Calculated properties

Compound & Symmetry & Case & Theory & Remark & Result \\
\hline
Ni3PdGa8 & #221 & - & DFT-PBEsol & - & ΔH_f -0.37 eV/atom \\
Sn5Ge4Si & R3m & - & MACE-MPA-0 (machine-learned potential) & - & V/N 28.9 A^3/atom \\
Na2CdGeSe3S & #8 & - & DFT-PBEsol & - & V/N 22.9 A^3/atom \\
MnNiSe2 & #115 & - & rVV10 & - & net spin moment 0.15 μB per atom \\
SrPt4O8 & #166 & - & DFT-r2SCAN & - & density 8.158 g/cc; average nearest-neighbor distance 2.098 Å; unit-cell parameter a 6.377 Å; unit-cell parameter c 17.27 Å; average nearest-neighbor distance at the 6-coordinate Pt site 2.082 Å \\
La2RhCuC & #123 & - & DFT-HSE06 & - & compression modulus 94 GPa \\
SrCu2 & I41/amd & - & PET-MAD-S 1.6 (machine-learned potential) & - & elastic stiffness coefficient c44 24.35 GPa; isotropic Poisson ratio (VRH) 0.314; aggregate compressional wave velocity V_P 3.988 km/s; shear sound speed (polycrystalline) 2.079 km/s; Debye temperature Θ_D from the average sound velocity 248.1 K \\
Hf3S2Se3Te & #156 & -2.4% biaxial strain in the (0001) plane, other dimensions held & DFT (LDA) & - & N(E) within ~0.2 eV of E_F 0.196 states/eV per atom; ΔE vs. the undeformed cell 13.08 meV atom⁻¹; half-trace of the in-plane stress tensor (compression negative) -4.146 GPa \\
Ge4SSeTe2 & #6 & - & DD-RSH-CAM & - & theoretical electronic band gap 0.95 eV \\
ZnIn2SnO6 & R3 & +2.4% uniaxial strain along [0001], other dimensions held & DFT-r2SCAN & - & average nearest-neighbor distance 2.059 Å; shortest center-to-vertex distance in the Zn coordination polyhedron 2.034 Å; distance from zinc to the furthest atom in its first coordination sphere 2.034 Å \\
tetragonal Pt2Si & - & +2.4% biaxial strain in the (100) plane, other dimensions held & PET-OMAD-S (machine-learned potential) & doubtful & ΔE vs. the undeformed cell 24.28 meV atom⁻¹; half-trace of the in-plane stress tensor (compression negative) 9.914 GPa \\
InSe & #12 & -1.5% biaxial strain in the (100) plane & optB88-vdW & doubtful: it relaxed to a cell whose proportions differ from the given one's by over 8% & V/N 26.8 A^3/atom \\